HSEsol run on AgCu9 intermetallic (P4/mmm), (101) surface plane, 5.1 Å film finished: work function φ = 4.39 eV
DFT-PBEsol run on Zr2Ag3 intermetallic (I4/mmm), (110) surface plane, 9.5 Å film finished: work function φ = 4.13 eV
DFT-PBEsol run on WCr5 (C2/m), (100) surface, 8.6 Å film finished: work function φ = 4.35 eV
DFT-HSE06 run on Pd4AuSn intermetallic (C2/m), (110) surface plane, 3.6 Å film finished: work function φ = 4.42 eV
DFT-HSE06 run on TiVAl2 intermetallic, (100) film, about 8 Å thick ({110} on the underlying tetragonal axes) finished: work function φ = 4.26 eV
DFT-PBEsol run on Ru2CoNi2Al5 intermetallic (P4/mmm), (110) surface plane, 8.3 Å film finished: work function φ = 4.89 eV
DFT-r2SCAN run on MgRuIn2 intermetallic (Cmcm), (110) surface plane, 9.7 Å film finished: work function φ = 3.66 eV
DFT-HSE06 run on Co2PtNi intermetallic (I4/mmm), (100) surface plane, 7.2 Å film finished: work function φ = 4.42 eV
DFT-HSE06 run on MoCo3Al2 intermetallic (P4/mmm), (101) surface plane, 7.9 Å film finished: work function φ = 4.04 eV
DFT (LDA) run on hafnium tin platinum sulfide (HfSnPtS6), bismuth-for-platinum substitution (BiPt) in a sheet, 1 in 4 (remark: doubtful) finished: work function φ = 6.51 eV
r2SCAN+rVV10 run on Fe4Pt (I4/m), (110) surface, 4.6 Å film finished: work function φ = 3.96 eV
DFT-HSE06 run on Hf5NbRu6 intermetallic (Immm), (001) surface plane, 6.8 Å film finished: work function φ = 4.35 eV
DFT (LDA) run on lanthanum antimonide (La2Sb) (P4/nmm), (101) surface plane, 16.4 Å film finished: work function φ = 2.67 eV
MGGAC run on ZrIrPtZn intermetallic (I-4m2), (100) surface plane, 8.2 Å film finished: work function φ = 4.33 eV
DFT (LDA) run on Mg2NiAg intermetallic (P4/mmm), (110) surface plane, 6.5 Å film finished: work function φ = 4.15 eV
DFT-HSE06 run on LuAgSn, (10-10) film, about 8 Å thick, with Li for the outermost Ag finished: work function φ = 3.72 eV
DFT-PBEsol run on Rh3Sn4 (C2/m), (100) surface, 6.3 Å film finished: work function φ = 4.31 eV
DFT-r2SCAN run on PdNi4 (C2/m), (100) surface, 7.2 Å film finished: work function φ = 4.62 eV
DFT (LDA) run on Sc2InN (P63/mmc), (10-10) surface, 11.2 Å film finished: work function φ = 2.81 eV
r2SCAN+SOC run on Zr2Zn3 intermetallic (Cmcm), (001) surface plane, 4.2 Å film finished: work function φ = 3.94 eV
DFT-HSE06 run on PdGa3Sn intermetallic (P21/m), (010) surface plane, 7.8 Å film finished: work function φ = 4.21 eV
DFT-PBEsol run on Sc5NiAg4 intermetallic, (110) film, about 9 Å thick (on the ordered crystal's own axes), with Au for the outermost Ag finished: work function φ = 3.54 eV
DFT-HSE06 run on PdGa3, (100) film, about 8 Å thick, with Al for the outermost Ga finished: work function φ = 4.00 eV
DFT-HSE06 run on LaTi2Ga4 (I4/mmm), (100) surface, 6.8 Å film finished: work function φ = 4.35 eV
r2SCAN+rVV10 run on Nb2Mo intermetallic (I4/mmm), (001) surface plane, 14.6 Å film finished: work function φ = 3.92 eV
DFT-r2SCAN run on CaAg2In intermetallic, (10-10) film, about 8 Å thick (on the ordered crystal's own axes), with Zn for the outermost Ag finished: work function φ = 3.32 eV
DFT-HSE06 run on CaZnSn intermetallic (Pnma), (001) surface plane, 15.9 Å film finished: work function φ = 2.42 eV
DFT (LDA) run on tantalum tin platinum selenide (TaSn2PtSe8) (Pm), sheet, 2 layers finished: work function φ = 5.51 eV
DFT-HSE06 run on Nb3IrPt2 (P4/mmm), (101) surface, 8.2 Å film finished: work function φ = 4.50 eV
DFT-r2SCAN run on Sc4Ag2ZnGa intermetallic (R-3m), (11-20) surface plane, 11.8 Å film finished: work function φ = 3.85 eV
DFT-PBEsol run on BaSi2 (C2/m), (010) surface, 10.4 Å film finished: work function φ = 3.28 eV
vdW-DF3-opt1 run on SrAuBi2 intermetallic (P4/nmm), (100) surface plane, 7.1 Å film finished: work function φ = 3.61 eV